1. hydroxylated monoclinic ZrO2(-111), with 4.5 bridging OH per nm², carrying the product of O-H* + MoO2(acac)2 → O-MoO2(acac)* + Hacac, reaction MoO2(acac)* + H2 → (MoO2(acac)·H2)* (with its H-H bond parted), cell footprint 1.33 nm²: rev-vdW-DF2//r2SCAN+rVV10 (remark: not checked against measurements; its electronic state is in doubt) ΔE_rxn (separated reactants → adsorbed products) 0.21 eV